First-principles data

CeNiC2 [No. 9] | r²SCAN | largest atomic moment 0.87 μB | magnetisation 0.24 T | size of the spin polarisation at Fermi level 44 % | lead of parallel spins over the best other order 4 meV per magnetic atom
BiMnTeO6 [No. 15] | r²SCAN+U | formation energy -1.52 eV/atom
Co2Be7Si2 [No. 6] | r²SCAN | formation energy -0.14 eV/atom
manganese ferrite [No. 160] | r²SCAN | formation energy -1.77 eV/atom [measured: MnFe2O4 (cubic, Fd-3m): formation enthalpy = -1228.8 kJ/mol (298 K)]
Zr6NiSi2 [I4/m] | r²SCAN | density 6.38 g/cm³ | energy above competing phases 43 meV/atom | cohesive energy 5.96 eV/atom | states at Fermi level 0.91 per eV per atom
CoBe3 [No. 221] | r²SCAN | shear modulus 73 GPa | Young's modulus 190 GPa
Mg2Co [No. 140] | GGA-PBE | density 3.44 g/cm³ | energy above competing phases 63 meV/atom | cohesive energy 2.62 eV/atom | states at Fermi level 0.52 per eV per atom
FeNbMoO7 [P63] | r²SCAN | volume 19.5 Å³/atom
NH4Se2Cl3 [P-1] | r²SCAN+D4 | theoretical least direct gap 2.41 eV
K2RuInH6 [No. 225] | r²SCAN | density 4.15 g/cm³ | cohesive energy 2.54 eV/atom | states at Fermi level 0.145 per eV per atom
Rb2Cd5Sn3 [I4/mmm] | r²SCAN | formation energy -0.10 eV/atom
RbCr3O8 [C2/m] | r²SCAN+rVV10 | theoretical band gap 1.52 eV
LaRhIn [No. 189], non-spin-polarized | r²SCAN | density 8.49 g/cm³ | cohesive energy 4.73 eV/atom | states at Fermi level 0.78 per eV per atom
Ba2FeRuO6 [No. 166] | r²SCAN+U | volume 13.6 Å³/atom
K2Ni3O4 [No. 70] | r²SCAN+rVV10 | density 4.27 g/cm³ | cohesive energy 4.38 eV/atom
Na2GeIrO6 [No. 14] | r²SCAN | formation energy -1.37 eV/atom